crystal & space group & case & theory & remark & result \\
\hline
SiO₂ & P4₂/mnm, #136 & rutile-type, pulled along [001] with all other stress components at zero & r2SCAN & past the first instability in r2SCAN & shortest Si-O distance (among the unstrained crystal's neighbours, at the highest stress) 1.67 Å; longest Si-O distance (among the unstrained crystal's neighbours, at the highest stress) 2.02 Å \\
amorphous In-Zn oxide (In:Zn = 5:1) & - & O atom (bonded to 3 In; to 4 In without the defect; 2.94 Å from the defect) at an O vacancy with one H 3.4 Å away (charge -1; as H on metal; the missing O was bonded to 3 In and 1 Zn; the metals nearest to the vacant site are In at 1.7 Å, In at 2.0 Å, In at 2.4 Å, In at 2.5 Å and Zn at 3.7 Å) & r2SCAN & not checked against measurements; a learned potential made the glass; the structure isn't a minimum in HSE06; it may ionize in a larger cell; metals trap two of the electrons, and in HSE06 such forms are almost never as stable as charge +1; without the cell's charged background, about 0.2 eV higher per unit of positive charge; with the core hole its sign may differ & initial-state O 1s binding-energy shift (relative to its element's mean in the defect-free film) -0.51 eV; initial-state O 1s binding-energy shift (relative to the same atom without the defect) -0.36 eV \\
intermediate of the gas-phase ligand exchange ScCp2Cl + Al(CH3)3 → Sc(CH3)CpCl + Al(CH3)2Cp & - & singlet state, after bond formation but before bond cleavage & PBE0-D3(BJ)//ωB97X-D3(BJ) & not checked against measurements & enthalpy at 298 K relative to the separated reactants -36.7 kJ/mol \\
amorphous HfO₂ with 6.7 OH groups/nm² & - & Al atom (in C6H19AlN3; bonded to 3 N, and to O of the surface) of reacted Al(NMe2)3 (turned into C6H19AlN3 (with H from the slab, on Hf and O)), adsorbate coverage of 0.84 per nm² & HSE06 ΔSCF on r²SCAN+rVV10 geometries & not checked against measurements; one small patch, and a learned potential made the glass; other products may be lower & core-level Al 2p3/2 binding-energy shift (relative to Al bonded to 3 N in gaseous Al(NMe2)3) 0.05 eV \\
β-phase Ga₂O₃(010) surface after hydroxylation, with areal densities of 5.8 nm⁻² for terminal OH and 5.8 nm⁻² for bridging OH & - & reaction O-InMe(dmp)* + H2O → O-In(OH)(dmp)* + CH4 (co-reactant's ligand exchange; following O-H* + InMe2(dmp) → O-InMe(dmp)* + CH4; the grafted In is bonded to two OH of the surface; dmp = 3-dimethylaminopropyl), 1.37 nm² slab cell & RPBE//r²SCAN+rVV10 & not checked against measurements & adsorption energy before reaction (negative if bound) -0.10 eV; reaction energy (from the separated reactants to the separated products) -0.53 eV; reaction energy (from the separated reactants to the separated products, at the best site found) -1.08 eV; reaction energy (from the separated reactants to the adsorbed products, before desorption) -0.43 eV; desorption energy of the gaseous product -0.10 eV \\
Ge(100)-(2×1), with one OH and one H on each dimer, and every OH on the same side of the row & - & surface O atom (bonded to H, and to Si of the adsorbate; donating an H bond to O; 0.2 Å above the adsorbate-free surface's top heavy atom) beside reacted SiH2Cl2 (split into Cl2H2OSi (with OH from the slab, with no bond to the surface) and H (on Ge)), coverage 0.78 per nm² & r²SCAN on r²SCAN+rVV10 geometries & other products may be lower & Bader charge of O (ground state) -1.53 e; Bader charge of O (with the core hole, counting its charge) -0.91 e \\
bare InAs(110) & - & C atom (in C3H9Si; bonded to 3 H and Si; one of 3 alike) of the adsorbed product of the step SiMe3(NMe2) → SiMe3* + NMe2*, coverage 0.64 per nm² & r²SCAN on r²SCAN+rVV10 geometries & the product may have lower forms & Bader charge of C (ground state) -0.71 e; Bader charge of C (with the core hole, counting its charge) -1.41 e; adsorbate's gain of Bader electrons with the core hole (which overstates the charge transfer) 0.31; range of the initial-state C 1s shifts over the like atoms (highest less lowest) 0.26 eV \\
NH₃ on Rh(100) & - & - & rev-vdW-DF2 & - & shortest bond from adsorbate N to surface Rh 2.14 Å; N-H bond length within the adsorbate 1.02 Å \\
interfacial diffusion of Ta at the Ru(0001)/TiN(111) coincidence interface with N-terminated TiN & - & commensurate 16:13 interface supercell, rotated 13.9°, TiN strained 0.3%/0.3% & RPBE & the same calculation in r2SCAN missed its lab check; an idealized interface & activation energy including any defect formation (along [2-1-10]) 3.27 eV; activation energy including any defect formation (along [01-10]) 3.27 eV; activation energy in the easiest direction minus the bulk's -1.47 eV; activation energy in the easiest direction minus the bulk's, plus the segregation energy -3.19 eV \\
V_Al near the Al₂O₃/Al₀.₂₅Ga₀.₇₅N(0001) interface & - & 0.8-Å depth in Al₀.₂₅Ga₀.₇₅N relative to interface 1, (0001) (Ga-polar) Al₀.₂₅Ga₀.₇₅N face adjoining Al₂O₃, bonded to 3 N plus 1 O atoms & HSE06 & one site in one model; the defect moves or rebonds away from this site; includes a wider rearrangement of the stack; not converged with the cell's size; this method missed its lab check & transition level above valence band of Al0.25Ga0.75N (+4/+3) 0.27 eV; transition level below conduction band of Al0.25Ga0.75N (+4/+3) 3.45 eV; transition level above valence band of amorphous Al2O3 (+4/+3) 0.49 eV; transition level below conduction band of amorphous Al2O3 (+4/+3) 4.94 eV; transition level above valence band of Al0.25Ga0.75N (+3/+2) 1.45 eV; transition level below conduction band of Al0.25Ga0.75N (+3/+2) 2.26 eV \\
NiCl on H-precovered (11.5 nm⁻²) Ni-terminated δ-Ni₂Si(100), b<a<c & - & simulation cell of 1.05 nm² in the surface plane & RPBE//rev-vdW-DF2 & the same calculation in rev-vdW-DF2 missed its lab check on clean surfaces & formation energy (against Ni(s), HCl(g) and H2(g)) -0.61 eV; change in adsorption energy from the clean surface (positive if weaker) 0.41 eV \\
(Ba, W)-codoped t-HfO₂ (P42/nmc) with dopants on 6.25% and 6.25% of cation sites, respectively & - & zero pressure, one Hf₂₈Ba₂W₂O₆₄ SQS & r2SCAN & not checked against measurements; the tetragonal cell is distorted, and is tetragonal only on average & mean optical permittivity 4.76 \\
unmodified nickel (111) & - & ordered monolayer of the thiol C6H6S (R-SH → RS* + ½ H2, R = phenyl), grafting density 3.21 molecules/nm², 1 per simulation cell & optB88-vdW on rev-vdW-DF2 geometries & this kind of calculation missed its lab check; such changes were mostly too negative; noisy by about 0.05 eV; a ring has leant over, and binds through its carbons & change in work function on coating -1.54 eV \\
B3 AlSb & - & Siᵢ, BTE-RTA, T = 300 K, q = +2, n_def = 1e20 cm⁻³, carrier-phonon scattering not included & PBEsol (partly with r²SCAN force constants) + T-matrix and Boltzmann transport & the same calculation in r2SCAN missed its lab check on dopants that give free carriers; the defect's scattering is probably a little low & phonon frequency (below which 50% of the heat is carried) 1.0 THz; phonon mean free path (below which 50% of the heat is carried) 780 nm \\
(100)-oriented orthorhombic Hf₀.₅Zr₀.₅O₂ on amorphous SiO₂ & - & Zr atom (bonded to 6 O at 2.07 to 2.59 Å; 2.0 Å from the defect's centre; 6.1 Å into the orthorhombic Hf0.5Zr0.5O2 from the interface) at an O vacancy (charge -2; 4.5 Å into the orthorhombic Hf0.5Zr0.5O2 from the interface) in a stack & r²SCAN ΔSCF on HSE06 geometries & atoms' shifts narrowly missed their lab check; one small model of the interface; the alloy is an ordered stand-in & core-level Zr 3d binding-energy shift (relative to the same atom without the defect) -2.31 eV \\
gaseous BH2(vinyl) & - & name: vinylborane & binary-encounter-Bethe (BEB) theory on G0W0 levels//ωB97X-D3(BJ) & not checked against measurements & total electron-impact ionization cross section at 100 eV 7.57 Å²; total electron-impact ionization cross section at 200 eV 5.88 Å²; total electron-impact ionization cross section at 500 eV 3.39 Å²; total electron-impact ionization cross section at 1000 eV 2.04 Å² \\